tetragonal YOCl (space group P4/nmm, no. 129), N substitutional on O (N_O), 1 out of 8 / DFT (LDA) (remark: doubtful: it includes the strain energy of another functional's geometry) / ΔE_sub 5.88 eV
CNAS (Ca3Al3Si2NbO14), Pb substitutional on Al (Pb_Al), 1 out of 6 / PET-OMat-S (machine-learned potential) / ΔE_sub 6.50 eV
β-HgS, Bi substitutional on S (Bi_S), 1 out of 16 / DFT-r2SCAN / ΔE_sub 1.89 eV
orthorhombic Ga2CuPtSr (space group Cmme, no. 67), Ge substitutional on Ga (Ge_Ga) (5-fold site), 1 out of 12 / PET-OMat-S (machine-learned potential) / ΔE_sub -0.13 eV
YSi2 (space group P6/mmm), Pd substituting for Si, 1 in 16 / DFT (LDA) (remark: doubtful: it includes the strain energy of another functional's geometry) / ΔE_sub -2.76 eV
rhombohedral BiBaO3, Ge substitutional on Bi (Ge_Bi) (site 2 of 2), 1 out of 6 / DFT-r2SCAN / ΔE_sub -1.40 eV
wurtzite ZnO, Ta substitutional on Zn (Ta_Zn), 1 out of 18 / vdW-DF3-opt2 / ΔE_sub 0.66 eV
monoclinic SnTi3C (space group C2/m, no. 12), Ta substitutional on Ti (Ta_Ti) (site 2 of 2), 1 out of 18 / optB88-vdW (remark: doubtful: it includes the strain energy of another functional's geometry) / ΔE_sub 0.94 eV
monoclinic TiS3 (space group P21/m, no. 11), Ge substitutional on S (Ge_S) (site 2 of 3), 1 out of 24 / vdW-DF2 (remark: doubtful: it includes the strain energy of another functional's geometry) / ΔE_sub 1.27 eV
cubic Zn2Ta3N (space group P4132, no. 213), Nb substitutional on Ta (Nb_Ta), 1 out of 12 / DFT-r2SCAN / ΔE_sub -0.14 eV
trigonal ordered WSe0.5Te1.5 (space group P-3m1, no. 164), P substitutional on Se (P_Se), 1 out of 8 / rVV10 (remark: doubtful) / ΔE_sub 0.90 eV
cubic Y2BaO4 (space group Fd-3m, no. 227), Ca substitutional on Ba (Ca_Ba), 1 out of 8 / r2SCAN+SOC / ΔE_sub -0.45 eV
rhombohedral Al2Co3Mo3 (space group R32, no. 155), Sn substitutional on Al (Sn_Al), 1 out of 8 / MACE-MPA-0 (machine-learned potential) / ΔE_sub 0.83 eV
tetragonal YNbO4 (space group I41/a), In substituting for Y, 1 in 8 / DFT-PBEsol / ΔE_sub 6.12 eV
triclinic Al4In2N3P3 (space group P1, no. 1), Sn substitutional on In (Sn_In) (site 1 of 2), 1 out of 4 / r2SCAN+SOC (remark: doubtful: it includes the strain energy of another functional's geometry) / ΔE_sub 0.78 eV
cubic Al2V3C (space group P4132, no. 213), Pb substitutional on Al (Pb_Al), 1 out of 8 / DFT-HSE06 (remark: doubtful: it includes the strain energy of another functional's geometry) / ΔE_sub 2.70 eV
tetragonal ordered Ga0.25Al0.75As (space group I-42m, no. 121), Zn substitutional on Al (Zn_Al) (site 1 of 2), 1 out of 15 / DFT-HSE06 (remark: doubtful: it includes the strain energy of another functional's geometry) / ΔE_sub 1.67 eV
famatinite-type Cu3AsSe4, Cd substitutional on As (Cd_As), 1 out of 4 / DFT-PBEsol / ΔE_sub -0.54 eV
beta-Ga2Se3 (space group Cc), Hg substituting for Ga (site 2 of 2), 1 in 20 / DFT-PBEsol (remark: doubtful) / ΔE_sub 1.56 eV
L10 NiPt (space group P4/mmm), Cr substituting for Pt, 1 in 16 / PET-OMat-S (machine-learned potential) / ΔE_sub -0.06 eV
rhombohedral Ni2PdSi4 (space group R-3m, no. 166), Al substitutional on Si (Al_Si) (9-fold site), 1 out of 16 / PET-MAD-S 1.6 (machine-learned potential) / ΔE_sub -0.49 eV
orthorhombic InSc2N3 (space group Pmmm, no. 47), Al substitutional on In (Al_In), 1 out of 4 / DFT-PBEsol / ΔE_sub -2.67 eV
tetragonal ZrS (space group P4/nmm, no. 129), O substitutional on S (O_S), 1 out of 16 / DFT-r2SCAN / ΔE_sub -0.86 eV
triclinic Zn4Cd2STe5 (space group P1, no. 1), Al substitutional on Zn (Al_Zn) (site 2 of 4), 1 out of 8 / DFT-HSE06 (remark: doubtful: it includes the strain energy of another functional's geometry) / ΔE_sub 1.41 eV